## CsAsF4 (space group C2)
hybrid DFT (HSE06) results
calculated energy gap: 6.22 eV

## CsCuCl3 (space group #221)
r²SCAN+rVV10 results
formation enthalpy: -1.45 eV per atom

## Li2MgS2 (space group #156)
DFT (r2SCAN) results
mass density: 1.92 g cm⁻³
E_compound − E_competing phases: 59 meV/atom
cohesion energy: 3.67 eV per atom

## Tl4BaSI4 (space group I4/mmm)
DFT (r2SCAN) results
mass density: 6.04 g cm⁻³
E_compound − E_competing phases: 48 meV/atom
cohesion energy: 2.88 eV per atom